Simulation summary

When spinel nickel orthogermanate is calculated with WC, the largest atomic spin magnetic moment is 1.545 Bohr magnetons. In the lab, it shows an ordered moment of 2.2 μB (spinel, for Ni, neutron diffraction). We ran r²SCAN on TiOF (P41212) (on the lattice of VOF) and found that its largest atomic spin magnetic moment is 0.723 Bohr magnetons. We ran PBEsol+SOC on sodium actinium iron oxide (NaAc₂FeO₆) (Fm-3m) (remark: not the ground state) and found that its largest atomic spin magnetic moment is 2.316 Bohr magnetons and its magnitude of the largest atomic orbital magnetic moment is 0.008 Bohr magnetons. We ran MS2 on CdCl2-type CoCl2 (R-3m) and found that its largest atomic spin magnetic moment is 2.544 Bohr magnetons. When CoCl2 (R-3m) is measured, the ordered moment is 3.1 μB (rhombohedral, for Co, neutron diffraction). We ran HSE06 on palladium manganese nickel sulfide (Pd₆MnNiS₈) (P2/m) (+1% [100] uniaxial strain, lateral dimensions fixed) and found that its largest atomic spin magnetic moment is 4.333 Bohr magnetons. We ran GGA-PBEsol on Ge₄MnS₅ (I4) (using the MnGe₄Se₅ cell parameters) and found that its largest atomic spin magnetic moment is 4.242 Bohr magnetons. We ran GGA-PBEsol on iron cobalt carbide (FeCoC) (P2/m) (+−+− spin arrangement) and found that its largest atomic spin magnetic moment is 1.099 Bohr magnetons, its energy relative to the FM-initialized state is 59.31 meV per Fe atom and its mean density of states in a window of roughly ±0.4 eV centred on E_F is 1.124 states/eV per atom. We ran r²SCAN on manganese tin antimonide (Mn₄SnSb₃) (P-6m2) (parallel spin alignment) and found that its largest atomic spin magnetic moment is 3.877 Bohr magnetons. When hafnium titanium vanadium oxide (HfTi₂VO₈) (C222) (ε_biax = +0.8% in the (100) plane) is calculated with r²SCAN, the largest atomic spin magnetic moment is 0.940 Bohr magnetons, the strain energy E_s is 0.893 meV atom⁻¹ and the mean biaxial stress (tension positive) is 1.695 GPa. When TlMnF₃ (thallium manganese trifluoride) (Pm-3m) (+2% [001] uniaxial strain, lateral dimensions fixed) is calculated with mBJ, the largest atomic spin magnetic moment is 4.606 Bohr magnetons. As measured, unstrained TlMnF3 (cubic perovskite, Pm-3m) has an ordered moment of 4.9 μB (for Mn, 4.2 K, neutron diffraction). We ran GGA-PBEsol on the Mn-Ir-Pt-Sn compound Mn₄Ir₃PtSn₄ (P-43m) (UUDD spin arrangement) and found that its largest atomic spin magnetic moment is 3.464 Bohr magnetons and its mean density of states in a window of roughly ±0.4 eV centred on E_F is 0.628 states/eV per atom. We ran r²SCAN on the Co-Ru-Cu compound CoRuCu₁₀ (Pm) (remark: doubtful) and found that its largest atomic spin magnetic moment is 2.012 Bohr magnetons and its energy relative to the ordered Cm structure is -0.586 meV atom⁻¹.